When Cr2AlB (P63/mmc, no. 194) (+0.8% axial strain in the [11-20] direction) is calculated with SevenNet-0 (machine-learned potential), the average volume per atom is 10.9 A^3/atom.
We ran DFT (r2SCAN) on V5Ru (Cmmm, no. 65) (biaxially strained by -0.75% in the (100) plane) and found that its average volume per atom is 13.1 A^3/atom.
When ordered Hg0.5Zn0.5Te0.25S0.75 (Cm, no. 8) is calculated with r²SCAN+D4, the average volume per atom is 24.4 A^3/atom.
We ran PET-MAD-S 1.6 (machine-learned potential) on Y2ScPt6Pd3 (C2/m, no. 12) (biaxially strained by -1.5% in the (010) plane) and found that its average volume per atom is 16.5 A^3/atom.
We ran MACE-MPA-0 (machine-learned potential) on ordered Ba2Sn0.5Si0.5Se4 (Pm, no. 6) and found that its average volume per atom is 33.1 A^3/atom.
We ran PET-MAD-S 1.6+D3(BJ) (machine-learned potential) on SiSSe (Cmmm, no. 65) (at 2 GPa) and found that its average volume per atom is 22.3 A^3/atom.
When TlHIBr (Ima2, no. 46) is calculated with MACE-MPA-0 (machine-learned potential), the average volume per atom is 33.8 A^3/atom.
When YPt3P (P4mm, no. 99) is calculated with DFT (PBEsol), the average volume per atom is 17.0 A^3/atom.
When TiCoPtGa (I-4m2, no. 119) is calculated with DFT (PBEsol), the average volume per atom is 13.3 A^3/atom.
When ordered Ga0.8Al0.2P0.8Sb0.2 (Imm2, no. 44) is calculated with hybrid DFT (HSE06), the average volume per atom is 21.9 A^3/atom.
We ran AM05 on ordered Cd0.4Zn0.6S0.6Se0.4 (R3m, no. 160) and found that its average volume per atom is 23.2 A^3/atom.
We ran DFT (LDA) on Hf2SnSSe5 (P3m1, no. 156) and found that its average volume per atom is 23.5 A^3/atom.
When BaInCu2 (R3m, no. 160) is calculated with SevenNet-l3i5 (machine-learned potential), the average volume per atom is 25.9 A^3/atom.
When ordered Mg0.5Cd0.5O (R3m, no. 160) (at 2 GPa) is calculated with SOGGA, the average volume per atom is 13.7 A^3/atom.
We ran DFT (PBEsol) on CuInAg (P21/m, no. 11) and found that its average volume per atom is 16.5 A^3/atom.
When Pd4Ag3 (I4/mmm) is calculated with hybrid DFT (HSE06), the average volume per atom is 16.0 A^3/atom.